In the lab, Al0.5In0.5N (alloy, wurtzite, P63mc) shows an optical gap of 2.56 eV (film, sputtered on sapphire, degenerate n-type 10^20-10^21 cm-3, Burstein-Moss shifted).
Q: What does HSE give for InAlN2 in R-3m (+3.6% biaxial strain in the (0001) plane)?
A: The calculated smallest direct gap is 2.775 eV.

In experiments on unstrained SrO (phase not stated), the smallest direct gap is 5.79 eV (2 K, at X).
Q: What does DD-PBE0 give for SrO in P6$_3$/mmc (using the BaO cell parameters)?
A: The calculated smallest direct gap is 4.338 eV.

Task: estimate the HSEsol+SOC result for AuAlSe$_2$ in P$\bar{4}$m2.
Answer: calculated smallest direct gap 0.574 eV

Task: estimate the r²SCANh result for Ca$_3$S$_2$Se in P$\bar{3}$m1.
Answer: calculated smallest direct gap 3.976 eV